Computed values

Ti(IO3)2F2 in P2_1, no. 4 by r²SCAN+rVV10 → Ti 3d PDOS per atom integrated over occupied states 1.9, centre of gravity of the occupied Ti 3d states with respect to the top of the valence band -3.69 eV, I 5p PDOS per atom integrated over occupied states 2.2, centre of gravity of the occupied I 5p states with respect to the top of the valence band -5.01 eV, O 2p PDOS per atom integrated over occupied states 4.9, centre of gravity of the occupied O 2p states with respect to the top of the valence band -2.23 eV
C6H6ClNO2 in P21/c by r²SCAN+rVV10 → N 2p PDOS per atom integrated over occupied states 3.5, centre of gravity of the occupied N 2p states with respect to the top of the valence band -5.97 eV, Cl 3p PDOS per atom integrated over occupied states 5.1, centre of gravity of the occupied Cl 3p states with respect to the top of the valence band -3.75 eV
Mn3P in I-4, no. 82 by DFT (r2SCAN) → Mn 3d PDOS per atom integrated over occupied states 5.7, centre of gravity of the occupied Mn 3d states with respect to the Fermi energy -2.74 eV, P 3p PDOS per atom integrated over occupied states 4.1, centre of gravity of the occupied P 3p states with respect to the Fermi energy -5.24 eV
PbLu2Te4 in P2/m by r²SCAN+rVV10 → Te 5s PDOS per atom integrated over occupied states 1.7, centre of gravity of the occupied Te 5s states with respect to the top of the valence band -10.68 eV, Te 5p PDOS per atom integrated over occupied states 4.5, centre of gravity of the occupied Te 5p states with respect to the top of the valence band -2.11 eV
Hf2ZrIn3 in Cmmm, no. 65 by DFT (r2SCAN) → Hf 5d PDOS per atom integrated over occupied states 3.1, centre of gravity of the occupied Hf 5d states with respect to the Fermi energy -1.76 eV, Zr 4d PDOS per atom integrated over occupied states 3.2, centre of gravity of the occupied Zr 4d states with respect to the Fermi energy -1.64 eV, In 5s PDOS per atom integrated over occupied states 1.0, centre of gravity of the occupied In 5s states with respect to the Fermi energy -6.31 eV
Ba5RhAg2 in C2/c by DFT (r2SCAN) → Ba 5p PDOS per atom integrated over occupied states 6.0, centre of gravity of the occupied Ba 5p states with respect to the Fermi energy -14.23 eV, Rh 4d PDOS per atom integrated over occupied states 9.1, centre of gravity of the occupied Rh 4d states with respect to the Fermi energy -1.69 eV, Ag 4d PDOS per atom integrated over occupied states 9.9, centre of gravity of the occupied Ag 4d states with respect to the Fermi energy -4.88 eV
Mg2Ni in I4/mmm, no. 139 by DFT (r2SCAN) → Ni 3d PDOS per atom integrated over occupied states 9.1, centre of gravity of the occupied Ni 3d states with respect to the Fermi energy -1.86 eV
MgCrSF5 in P1, no. 1 by r²SCAN+U → Cr 3d PDOS per atom integrated over occupied states 3.8, centre of gravity of the occupied Cr 3d states with respect to the top of the valence band -3.61 eV, S 3p PDOS per atom integrated over occupied states 3.9, centre of gravity of the occupied S 3p states with respect to the top of the valence band -2.55 eV, F 2p PDOS per atom integrated over occupied states 5.7, centre of gravity of the occupied F 2p states with respect to the top of the valence band -4.99 eV
CeEuAl3O7 in Cmm2 by r²SCAN+U → Ce 5d PDOS per atom integrated over occupied states 1.1, centre of gravity of the occupied Ce 5d states with respect to the top of the valence band -6.64 eV, Ce 4f PDOS per atom integrated over occupied states 1.2, centre of gravity of the occupied Ce 4f states with respect to the top of the valence band -1.97 eV, Eu 5d PDOS per atom integrated over occupied states 0.8, centre of gravity of the occupied Eu 5d states with respect to the top of the valence band -6.35 eV
GdCo2In in Pmma, no. 51 by DFT (r2SCAN) → In 5s PDOS per atom integrated over occupied states 1.2, centre of gravity of the occupied In 5s states with respect to the Fermi energy -6.10 eV, In 5p PDOS per atom integrated over occupied states 2.3, centre of gravity of the occupied In 5p states with respect to the Fermi energy -2.65 eV
Sr4Ni3O9 in P321, no. 150 by r²SCAN+U → Ni 3d PDOS per atom integrated over occupied states 8.0, centre of gravity of the occupied Ni 3d states with respect to the top of the valence band -3.57 eV, O 2p PDOS per atom integrated over occupied states 5.1, centre of gravity of the occupied O 2p states with respect to the top of the valence band -2.34 eV
SrPd4CuSb2 in R-3m, no. 166 by DFT (r2SCAN) → Sb 5p PDOS per atom integrated over occupied states 3.6, centre of gravity of the occupied Sb 5p states with respect to the Fermi energy -3.72 eV
EuRhAl4Si2 in P4/mmm, no. 123 by DFT (r2SCAN) → Eu 5d PDOS per atom integrated over occupied states 1.9, centre of gravity of the occupied Eu 5d states with respect to the Fermi energy -3.80 eV, Eu 4f PDOS per atom integrated over occupied states 6.8, centre of gravity of the occupied Eu 4f states with respect to the Fermi energy -0.59 eV, Rh 4d PDOS per atom integrated over occupied states 8.6, centre of gravity of the occupied Rh 4d states with respect to the Fermi energy -3.48 eV
Bi4(BO3)4(O2) in P-1 by DFT (r2SCAN) → Bi 6s PDOS per atom integrated over occupied states 1.8, centre of gravity of the occupied Bi 6s states with respect to the top of the valence band -8.33 eV, Bi 6p PDOS per atom integrated over occupied states 1.3, centre of gravity of the occupied Bi 6p states with respect to the top of the valence band -4.11 eV, B 2p PDOS per atom integrated over occupied states 1.0, centre of gravity of the occupied B 2p states with respect to the top of the valence band -4.70 eV
Li2VBr2Cl2 in Cmmm by r²SCAN+U → V 3d PDOS per atom integrated over occupied states 3.7, centre of gravity of the occupied V 3d states with respect to the top of the valence band -0.77 eV, Br 4p PDOS per atom integrated over occupied states 5.5, centre of gravity of the occupied Br 4p states with respect to the top of the valence band -3.10 eV, Cl 3p PDOS per atom integrated over occupied states 5.7, centre of gravity of the occupied Cl 3p states with respect to the top of the valence band -3.64 eV
RhPt3Sb4 in P2/m, no. 10 by DFT (r2SCAN) → Rh 4d PDOS per atom integrated over occupied states 8.5, centre of gravity of the occupied Rh 4d states with respect to the Fermi energy -2.79 eV, Pt 5d PDOS per atom integrated over occupied states 9.0, centre of gravity of the occupied Pt 5d states with respect to the Fermi energy -3.99 eV, Sb 5s PDOS per atom integrated over occupied states 1.7, centre of gravity of the occupied Sb 5s states with respect to the Fermi energy -10.00 eV
KH2C10O8S4 in P-1, no. 2 by DFT (r2SCAN) → O 2p PDOS per atom integrated over occupied states 4.6, centre of gravity of the occupied O 2p states with respect to the Fermi energy -4.48 eV, S 3p PDOS per atom integrated over occupied states 3.5, centre of gravity of the occupied S 3p states with respect to the Fermi energy -5.03 eV
V5Mn4Pd in P4/mmm, no. 123 by DFT (r2SCAN) → V 3d PDOS per atom integrated over occupied states 3.9, centre of gravity of the occupied V 3d states with respect to the Fermi energy -1.94 eV, Mn 3d PDOS per atom integrated over occupied states 5.8, centre of gravity of the occupied Mn 3d states with respect to the Fermi energy -2.53 eV, Pd 4d PDOS per atom integrated over occupied states 9.3, centre of gravity of the occupied Pd 4d states with respect to the Fermi energy -3.87 eV
BiPtSbO6 in P-31c, no. 163 by DFT (r2SCAN) → Bi 6s PDOS per atom integrated over occupied states 1.8, centre of gravity of the occupied Bi 6s states with respect to the top of the valence band -8.76 eV, Bi 6p PDOS per atom integrated over occupied states 1.2, centre of gravity of the occupied Bi 6p states with respect to the top of the valence band -4.68 eV, Pt 5d PDOS per atom integrated over occupied states 7.6, centre of gravity of the occupied Pt 5d states with respect to the top of the valence band -3.80 eV
HfNb2Ga4 in I4/mmm, no. 139 by DFT (r2SCAN) → Ga 4p PDOS per atom integrated over occupied states 2.2, centre of gravity of the occupied Ga 4p states with respect to the Fermi energy -3.56 eV
Ag2CuBrCl3 in R-3m, no. 166 by r²SCAN+U → Cl 3p PDOS per atom integrated over occupied states 5.6, centre of gravity of the occupied Cl 3p states with respect to the Fermi energy -3.00 eV
Tl2PuBr2Cl4 in C2/m, no. 12 by r²SCAN+U → Br 4p PDOS per atom integrated over occupied states 5.3, centre of gravity of the occupied Br 4p states with respect to the top of the valence band -1.04 eV, Cl 3p PDOS per atom integrated over occupied states 5.3, centre of gravity of the occupied Cl 3p states with respect to the top of the valence band -1.71 eV
Na2Hf2ZrS6 in C2/m, no. 12 by DFT (r2SCAN) → Hf 5d PDOS per atom integrated over occupied states 2.8, Zr 4d PDOS per atom integrated over occupied states 2.8, S 3p PDOS per atom integrated over occupied states 4.7, centre of gravity of the occupied S 3p states with respect to the Fermi energy -4.44 eV
Sr3CaPa2N6 in C2/m by DFT (r2SCAN) → Pa 6d PDOS per atom integrated over occupied states 2.2, centre of gravity of the occupied Pa 6d states with respect to the top of the valence band -2.45 eV, Pa 5f PDOS per atom integrated over occupied states 1.6, centre of gravity of the occupied Pa 5f states with respect to the top of the valence band -1.28 eV, N 2p PDOS per atom integrated over occupied states 4.3, centre of gravity of the occupied N 2p states with respect to the top of the valence band -1.54 eV